Calculated properties

| crystal | case | theory | remark | result |
|---|---|---|---|---|
| amorphous In-Ga-Zn oxide (In:Ga:Zn = 2:1:2) | O atom (neighbours In at 2.12 Å (which has 5 O), In at 2.13 Å (5 O), In at 2.27 Å (4 O); 4.45 Å from the defect) at an O vacancy holding one H (charge 0; as H on metal; the missing O was bonded to 1 In and 3 Zn; nearest metals Zn at 1.8 Å, Zn at 2.3 Å, Zn at 2.3 Å, In at 3.1 Å and Zn at 3.6 Å) | HSE06 on r²SCAN geometries | not checked against measurements; a learned potential made the glass; this form is never the stable one in HSE06 | isotropic ¹⁷O hyperfine coupling -66.3 MHz; principal ¹⁷O hyperfine value (smallest in size) -53.3 MHz; principal ¹⁷O hyperfine value (middle in size) -53.4 MHz; principal ¹⁷O hyperfine value (largest in size) -92.1 MHz |
| acid-hydrolytic rupture of the Si–N linkage of Si(NH2)3-NH2 (a molecular model of silicon nitride) by H3O⁺ in aqueous media | 4 added explicit waters, c(etchant) = 1 mol/L, along the associative path | ωB97M-V/SMD//B3LYP-D4 | this method missed its lab check; ωB97M-V's Si-N barriers are far below those from measured etch rates | gas-phase electronic part of the Gibbs energy barrier at 25 °C 66.7 kJ/mol; continuum solvation part of the Gibbs energy barrier at 25 °C -4.5 kJ/mol; zero-point part of the Gibbs energy barrier at 25 °C -16.3 kJ/mol; thermal enthalpy part of the Gibbs energy barrier at 25 °C 5.1 kJ/mol; entropic (-TΔS) part of the Gibbs energy barrier at 25 °C -13.1 kJ/mol |
| reaction Ru(CH2C(CH)CH2)* → Ru* + CH2C(CH)CH2* on Al/Ru-terminated RuAl(110) | - | harmonic transition-state theory on RPBE//rev-vdW-DF2 | the barrier may be far too high, as the path may not begin at the reactant's lowest pose | log10 of the forward rate constant in s⁻¹ (200 °C) 1.1; log10 of the forward rate constant in s⁻¹ (300 °C) 3.2; log10 of the forward rate constant in s⁻¹ (400 °C) 4.6; log10 of the backward rate constant in s⁻¹ (300 °C, per site at unit coverages) 8.6 |
| alpha-cristobalite SiO2 (101) surface carrying 4.9 × 10¹⁴ single silanols/cm² | band of the Hf-Cl stretch of Cl bonded to Hf (mixed with the Hf-O stretch of OH bonded to Hf and Si; the lower in wavenumber of 2 such; one mode per cell) at the reacting site after the step O-HfCl3* + MeOH → O-HfCl2(OMe)* + HCl (earlier: HfCl4 binds at O-H and loses Cl as HCl), cell area 1.6 nm² | DFT (PBEsol) | not checked against measurements; the product may have lower forms; less sure, as it couples to atoms that were held; rough, from few k-points | infrared intensity (per cell, summed over both in-plane directions) 36 km/mol |